compound	system	functional	remark	result
H<sub>2</sub>O* + Cl* → HCl* + OH* on Si-terminated RhSi(011) (MnP-type, b < a < c)	-	harmonic transition-state theory on r²SCAN+rVV10//rev-vdW-DF2	the same calculation in rev-vdW-DF2 missed its lab check on barriers; a lower minimum lies just before the saddle	log10 k<sub>fwd</sub> (s⁻¹ per site, unit coverages) at 200 °C 8.5; log10 k<sub>fwd</sub> (s⁻¹ per site, unit coverages) at 300 °C 9.1; log10 k<sub>fwd</sub> (s⁻¹ per site, unit coverages) at 400 °C 9.6
elementary step CH<sub>3</sub>CHCHC* + * → CH<sub>2</sub>CHCHC* + H* on Ru(10-11)	-	harmonic transition-state theory on RPBE//rev-vdW-DF2	-	log10 k<sub>fwd</sub> (s⁻¹) at 200 °C 8.0; log10 k<sub>fwd</sub> (s⁻¹) at 300 °C 8.8; log10 k<sub>fwd</sub> (s⁻¹) at 400 °C 9.3; log10 k<sub>b</sub> (s⁻¹ per site, unit coverages) at 300 °C 6.3
a free-standing (11-20) film of 6 cation layers cut from α (corundum, R-3c) Al2O3	indexed on a 4.8 × 4.8 × 13.0 Å cell, with 2 HCl taken up on each face per 36 Å² cell	r²SCAN+rVV10	not checked against measurements	interlayer relaxation between cation layers 1 and 2 relative to the bulk (numbered from the surface, averaged over both faces) 0.8 %; interlayer relaxation between cation layers 2 and 3 relative to the bulk (numbered from the surface, averaged over both faces) 0.1 %; interlayer relaxation between cation layers 3 and 4 relative to the bulk (numbered from the surface, averaged over both faces) 0.0 %
N at the Σ5 (001) twist grain boundary in fcc Cu	one solute atom per 0.64 nm²	DFT (r2SCAN)	only its sign was checked against measurements	change in Griffith work of interfacial separation per solute atom (Rice-Wang, negative if embrittling), solute at the energetically preferred site on either fracture surface -0.99 eV; solute-induced change in work of separation, with the solute at its most stable site on either fracture surface -0.25 J/m²